Calculated properties

- mono-H-terminated Si(100)-(2×1) (one H bonded to each dimer atom), etch step (*Si)SiF3 + HF(g) + NH3(g) → *SiH + NH3(g) + SiF4(g) (HF breaking the last Si-Si back bond, with NH3 as the proton's relay; once the site has reacted with 2 HF), surface unit cell of 1.18 nm²: rev-vdW-DF2//r2SCAN+rVV10 (remark: r2SCAN+rVV10 missed its lab check on barriers; a higher saddle may lie on the way) activation barrier (from an intermediate) 0.58 eV, transition-state energy (relative to the separated reactants) -0.27 eV, reverse barrier (from the adsorbed products) 1.50 eV, overall barrier (largest rise from any state to a later one, desorption included) 0.64 eV
- amorphous SiO2 with 4.1×10¹⁴ OH/cm², reaction O-H* + TaCl5 → O-TaCl4* + HCl, 1.45 nm² surface unit cell: r2SCAN+rVV10 (remark: this method missed its lab check on barriers; a lower path may exist; one patch of a glass that a learned potential made; the saddle may be that of another motion; the slab has a lower form) activation barrier (from the adsorbed state) 0.80 eV, transition-state energy (relative to the separated reactants) -0.42 eV